## Ru (0001), bare, reaction Ru(tmm)(CO)3 → Ru(tmm)(CO)2* + CO* (Ru(tmm)(CO)3 = tricarbonyl(trimethylenemethane)ruthenium) at a full inhibitor layer of iodoethane (bound by EtI → C2H4* + I* + ½ H2; 2.5 per nm²), less one molecule per cell,, 1.57 nm² supercell, gas pressure 10 Pa
transition-state theory on r2SCAN+rVV10 results
remark: not checked against measurements; from a constrained structure, not a true saddle; the inhibitors move aside, over an unknown barrier; the product can fall back, so it assumes a further step that takes 1 s; with estimated vibrations
log10 of the net rate per site in s⁻¹, ignoring competing reactions (150 °C): -2.9
log10 of the net rate per site in s⁻¹, ignoring competing reactions (250 °C): -2.3
log10 of the net rate per site in s⁻¹, ignoring competing reactions (350 °C): -2.0

## wurtzite-structure GaN with 25% of its cation sites occupied by Yb, zero external stress, random alloy modelled by one Ga36Yb12N48 SQS
r2SCAN meta-GGA results
remark: the same calculation in r2SCAN+rVV10 missed its lab check
optical permittivity perpendicular to c: 5.72
optical permittivity along c: 5.84

## HfO2 (polar orthorhombic Pca2₁) doped with Mg on 6.25% of the cation sublattice and charge-balanced by vacancies on 3.12% of O sites, zero external stress, random alloy modelled by one Hf30Mg2O62 SQS
r2SCAN meta-GGA results
remark: not checked against measurements
Hill bulk modulus: 211 GPa
Hill shear modulus: 103 GPa

## gas-phase reaction As(iPr)3 → AsH(iPr)2 + propene
CCSD(T)//PBE0-D3(BJ) results
remark: not checked against measurements
reaction enthalpy at 298 K: 89.0 kJ/mol

## non-crystalline In-Zn oxide of metal composition In:Zn = 1:3, O atom (bonded to 4 Zn at 1.91 to 2.00 Å), quenched structure 1, no defects
LAK on r2SCAN geometries results
remark: such values missed their lab check; a learned potential made the glass
quadrupole coupling C_Q of ¹⁷O: 1.88 MHz

## product complex of the gas-phase ligand exchange Cu(Me-amd) + SiH2Cl2 → CuCl + SiH2ClN(C(CH3)(NCH3))(CH3), singlet; Me-amd: N,N'-dimethylacetamidinate
PBE0-D3(BJ)//ωB97X-D3(BJ) results
remark: not checked against measurements
enthalpy at 298 K relative to the separated reactants: -222.1 kJ/mol

## aqueous conversion of [Sn(C2H6O7P2)(H2O)3] (roughly square pyramidal, singlet, ligand bound by 2 phosphoryl O, protonated at alcohol O and phosphoryl O ×2) to [Sn(C2H6O7P2)(H2O)] (seesaw, singlet, ligand bound by 1 alcohol OH and 2 phosphoryl O, protonated at coordinated alcohol O and phosphoryl O ×2), balanced by liquid water; ligand, in any protonation state: 1-hydroxyethane-1,1-diphosphonate
ωB97M-V/SMD//B3LYP-D4 with no outer waters results
remark: not checked against measurements
standard Gibbs energy change at 25 °C: -8.2 kJ/mol

## ZnInGaO4 [R3m], vacancy on O's site, ordered model, (1 Ga + 3 In)-coordinated O site, neutral, 1e20 defects/cm³, averaged over directions
r2SCAN + T-matrix and Boltzmann transport results
remark: this method missed its lab check; the real, disordered material conducts heat much less well; a lower structure may have been missed; this charge state may not be the stable one
lattice thermal conductivity at 200 K: 27.7 W/(m K)
lattice thermal conductivity at 400 K: 13.4 W/(m K)
lattice thermal conductivity at 600 K: 9.04 W/(m K)

## N on O's site in amorphous Ga-Zn oxide (Ga:Zn = 1:5), at an O site originally bonded to Ga at 1.80 Å, Ga at 1.82 Å, Zn at 1.96 Å
HSE06 hybrid DFT results
remark: a learned potential made the glass; not checked against measurements, and a related check on crystals missed; a single hole may be bound too weakly; one site in one model; includes a lasting rearrangement of the glass
transition level below conduction band (+1/0): 1.67 eV
transition level above valence band (+1/0): 0.91 eV

## Zr–I pair (neutral atoms, isolated), energies in the center-of-mass system, collision at zero impact parameter, lowest state found
scalar-relativistic PBE0 results
remark: not checked against measurements
distance of closest approach (at 1000 eV): 0.706 Å
distance of closest approach (at 3000 eV): 0.502 Å

## bare monoclinic HfO2(-111), etch step *Hf + *OH + HCl(g) → *Hf-Cl + H2O(g) (HCl turning OH into H2O; once the site has reacted with 1 HCl), 1.31 nm² cell
HSE06-D3(BJ)//r2SCAN+rVV10 results
remark: not checked against measurements; a barrierless path may exist
activation barrier (from the adsorbed state): 0.12 eV
transition-state energy (relative to the separated reactants): -0.41 eV
reverse barrier (from the adsorbed products): 0.51 eV

## the gas-phase dissociative ionization e⁻ + SnH3Me → SnH2Me⁺ + H + 2 e⁻
r2SCAN-D4//ωB97X-D3(BJ) results
remark: not checked against measurements
thermochemical threshold energy at 0 K: 10.33 eV